Simulation summary

r2SCAN run on Ta (space group Im-3m), under (112)[11-1] shear, all other stress components relaxed (remark: not checked against measurements; the functionals may not fail in the same way) finished: engineering shear strain at peak shear stress = 9.6 %
PBEsol run on TaN (space group P-6m2), WC structure, sheared on the (11-22) plane in the [11-2-3] direction, all other stresses zero (remark: not checked against measurements) finished: engineering shear strain at peak shear stress = 24.5 %
r2SCAN run on C (space group Fd-3m), under (111)[11-2] shear, all other stress components relaxed (remark: not checked against measurements) finished: engineering shear strain at peak shear stress = 31.5 %
r2SCAN run on GaN (space group P6_3mc), B4 structure, fully relaxed (pure) shear in the (10-10)[-12-10] system (remark: not checked against measurements) finished: engineering shear strain at peak shear stress = 28 %